Compound; Case; Functional; Remark; log10 of the ZPE-corrected forward rate constant in s⁻¹ at 125 °C; log10 of the ZPE-corrected forward rate constant in s⁻¹ at 400 °C
near-interface Si dangling bond with three O back-bonds at SiO2/Si(001); 3.1 Å into the amorphous SiO2 from interface 1, total charge 0, reaction: Si• + HF → Si-F + H; r2SCAN + transition-state theory with a kT/h prefactor; "one path at one site in one model; not checked against measurements"; 4.3; 8.0
O vacancy near the interface of amorphous HfO2 on single-layer MoS2; 6.1 Å into the amorphous HfO2 from interface 1, total charge +2, reaction: H in the O vacancy + H on a nearby anion → the vacancy + H2; HSE06+D3(BJ) + transition-state theory with a kT/h prefactor; "one path at one site in one model; the reactants have a lower arrangement; not checked against measurements"; 8.9; 10.8